{"formula": "VSbS4", "sg": "C2/m, no. 12", "xc": "r2SCAN+rVV10", "electrons per atom (filled shells, V 3d)": 3.6, "band centre from the valence band top (filled shells, V 3d) [eV]": -1.78, "electrons per atom (filled shells, Sb 5s)": 1.5, "band centre from the valence band top (filled shells, Sb 5s) [eV]": -10.02, "electrons per atom (filled shells, Sb 5p)": 2.4, "electrons per atom (filled shells, S 3p)": 4.6}
{"formula": "Ba5AgAu", "sg": "P21/m, no. 11", "xc": "r2SCAN", "resistivity times mean free path along worst axis [×10⁻¹⁶ Ω m²]": 62.4, "spin polarisation of current [%]": 3}
{"formula": "zirconium tungsten molybdate", "sg": "R3, no. 146", "xc": "r2SCAN", "electron effective mass [electron masses]": 2.80}
{"formula": "RbAgTcF6", "sg": "P-31c, no. 163", "xc": "r2SCAN", "effective density of valence states at 300 K [per cm³]": 1.4e+21, "distance to the next valence band of its spin [eV]": 0.00, "distance to the valence top of the other spin [eV]": 0.84}
{"formula": "Er2SiO4S", "sg": "Cmce, no. 64", "xc": "r2SCAN", "elastic constant (C11) [GPa]": 257, "elastic constant (C12) [GPa]": 57.3, "elastic constant (C13) [GPa]": 72.1, "elastic constant (C22) [GPa]": 218, "elastic constant (C23) [GPa]": 91.8, "elastic constant (C33) [GPa]": 283}
{"formula": "t-CPPD (Ca2P2O7·2H2O)", "xc": "r2SCAN", "energy above hull [meV/atom]": 6, "cohesive energy [eV/atom]": 5.01, "density [g/cm³]": 2.58, "observed": "density 2.51 g/cm³ (triclinic)"}
{"formula": "Li4TcH5", "sg": "I4/m, no. 87", "xc": "r2SCAN shifted to the HSE06 gap", "refractive index at 589 nm (across c)": 2.51, "refractive index at 589 nm (along c)": 2.45}
{"formula": "Rb4La3YS8", "sg": "R-3m, no. 166", "xc": "r2SCAN+rVV10 shifted to the HSE06 gap", "refractive index at long wavelengths": 2.13, "electronic permittivity": 4.53, "refractive index at 589 nm": 2.23, "birefringence at long wavelengths": 0.099, "birefringence at 589 nm": 0.123, "Abbe number": 15}
{"formula": "Tb2Au2Sn", "sg": "P4/mbm", "xc": "r2SCAN", "bulk modulus [GPa]": 92}
{"formula": "CuInTiTe3", "sg": "P21/m", "xc": "r2SCAN+rVV10", "band centre from the Fermi level (filled shells, Ti 3d) [eV]": -2.46, "electrons per atom (filled shells, Te 5s)": 1.8, "band centre from the Fermi level (filled shells, Te 5s) [eV]": -11.80, "electrons per atom (filled shells, Te 5p)": 4.5, "band centre from the Fermi level (filled shells, Te 5p) [eV]": -3.38}
{"formula": "CaNiAl6", "sg": "P4/mmm, no. 123", "xc": "r2SCAN", "resistivity times mean free path along worst axis [×10⁻¹⁶ Ω m²]": 17.4}
{"formula": "LaRhIr2", "sg": "R-3m, no. 166", "xc": "r2SCAN", "formation energy [eV per atom]": -0.61}
{"formula": "AgZn2Ga", "sg": "Imm2, no. 44", "xc": "r2SCAN", "colour CIELAB (L*)": 91, "colour CIELAB (a*)": 2, "colour CIELAB (b*)": 0.00, "colour CIELAB (C*)": 2}
{"formula": "Cs3NaMo2S8", "sg": "P-3m1, no. 164", "xc": "r2SCAN+rVV10", "electron mass (in the ab plane) [m_e]": 1.7, "electron mass (along c) [m_e]": 3.3}
{"formula": "cobalt orthovanadate", "sg": "Cmc21, no. 36", "xc": "r2SCAN+U", "other spins edge below the valence band top [eV]": 0.08, "other spins edge above the conduction band bottom [eV]": 0.07}
{"formula": "Tl3Zn2PdF9", "sg": "P-3m1", "xc": "HSE06", "computed least direct gap [eV]": 3.49}